* the reaction BBB* → B2* + B* on Si-terminated NiSi2(111): r2SCAN+rVV10//rev-vdW-DF2 (remark: not checked against measurements; the surface itself rearranges) reaction energy with each species adsorbed separately 1.15 eV
* dissociation of SiHF3* into SiF3* and H* on Si-terminated hexagonal MoSi2(10-11): optB88-vdW//rev-vdW-DF2 (remark: not checked against measurements) reaction energy with each species adsorbed separately -0.63 eV
* amorphous HfO2 with 6.7 OH per 100 Å² of surface, reaction HfCl4 → HfCl3* + Cl* at a full inhibitor layer of methanesulfonic acid (bound by MeSO3H + OH* → CH3SO3* + H2O; 4.2 per nm²), less one molecule per cell,, slab cell with a surface area of 1.19 nm²: optB88-vdW//r2SCAN+rVV10 (remark: not checked against measurements; one patch of a glass that a learned potential made; other bonds change too; the reference layer relaxed to a lower form) reaction energy before product desorption, relative to the separated reactants -0.60 eV
* dissociation step *CH3CCH → *CH3C + *CH on the (110) facet of RhAl terminated by both Al and Rh: RPBE//rev-vdW-DF2 (remark: not checked against measurements) reaction energy with each species adsorbed separately 1.45 eV
* reaction Al(acac)(CH3)* → Al(acac)* + CH3* on Rh(111), acac: acetylacetonate: rev-vdW-DF2 (remark: this method puts whole depositions too far uphill) reaction energy with each species adsorbed separately 0.34 eV
* Si(111), with one F on each top Si atom, etch step (*Si)2SiF2 + H2O(g) → (*Si)SiF2(OH) + *SiH (H2O breaking the Si-Si back bond; once the site has reacted with 1 F2), 1.15 nm² cell: RPBE//r2SCAN+rVV10 (remark: not checked against measurements; an adsorbed atom starts beneath the surface; other bonds change too) relative energy of the product (separated reactants = 0) -0.34 eV
* CH3NCH* dissociation into CH3NC* and H* on the Si-terminated C49-TiSi2(021) surface (a < c < b): rev-vdW-DF2 (remark: not checked against measurements) reaction energy with each species adsorbed separately 0.24 eV
* the reaction HCHO* → CH2* + O* on Al-terminated Al3Ta(110): optB88-vdW//rev-vdW-DF2 (remark: not checked against measurements) reaction energy with each species adsorbed separately -1.56 eV
* reaction Ru(cyclo[C(CH(CH3)2)CHCHC(CH2)CHCH])(chd)* → Ru(chd)* + cyclo[C(CH(CH3)2)CHCHC(CH2)CHCH]* on Ru(0001), chd: 1,3-cyclohexadiene: r2SCAN+rVV10//rev-vdW-DF2 (remark: this method puts whole depositions too far uphill) reaction energy with each species adsorbed separately -0.29 eV
* the reaction Mo(acac)* → Mo(CH3C(O)CHC(CH2)O)* + H* on Mo(321), acac: acetylacetonate: r2SCAN+rVV10//rev-vdW-DF2 (remark: this method puts whole depositions too far uphill) reaction energy with each species adsorbed separately -0.80 eV
* amorphous SiBCN with 8% H (modelled as Si28B24N54C8H10), reaction Si-N + HF → Si-F + H-N of one molecule with one Si-N bond, at one 1.86 Å bond picked for a low transition state, with the attacked Si bonded to 3 N and 1 C, and the leaving N to 3 Si at angles of 107° and 119° to the bond: rev-vdW-DF2 on r2SCAN+rVV10 geometries (remark: the same calculation in r2SCAN+rVV10 missed its lab check on reaction energies; the glass is a bond-switching model; this glass's gap and easiest reactions may be those of defects; the attacked bond doesn't fully break) product-state energy with the free molecule plus empty glass as the zero of energy (negative = more stable) -1.97 eV
* reaction Ni(CH2CHCH2)(Cp)* → Ni(cyclo[CCHCHCHCH])(CH2CHCH2)* + H* on Al/Ni-terminated NiAl(110) precovered with 12.8 Al per nm², lateral cell area: 0.94 nm²: optB88-vdW//rev-vdW-DF2 (remark: this method puts whole depositions too far uphill; the surface itself rearranges; an adsorbed state may be short-lived) reaction energy with each species adsorbed separately -1.24 eV